Calculated properties

We ran DFT (r2SCAN) on LiNdGeO4 [Pbcn] and found that its shear modulus G is 69.1 GPa, its elastic modulus is 178 GPa, its Poisson's coefficient ν is 0.28, its ρ is 5.80 g/cm^3, its bulk modulus under hydrostatic loading is 136 GPa and its universal elastic anisotropy index is 0.10.
When In<sub>7</sub>Au<sub>4</sub>Mg<sub>3</sub> [C2/m] is calculated with DFT (r2SCAN), the Au 5d projected DOS at the Fermi level (states/eV per Au atom) is 0.063, the In 5s projected DOS at the Fermi level (states/eV per In atom) is 0.12 and the In 5p projected DOS at the Fermi level (states/eV per In atom) is 0.36.